crystal; case; functional; remark; harmonic vibrational wavenumber ν̃ [cm⁻¹]
α-cristobalite SiO2(101) with 4.9 single silanols per nm²; "band of the bend of OH bonded to Ru (mixed with the torsion of OH bonded to Si; one mode per cell) at the reacting site after the step O-Ru(C5H5)(CO)2* + H2O → O-Ru(OH)(CO)2* + CpH (earlier: RuCpEt(CO)2 binds at O-H and loses Et as C2H6), 1.6 nm² cell"; rev-vdW-DF2; "such values missed their lab check in r2SCAN+rVV10; the product may have lower forms"; 818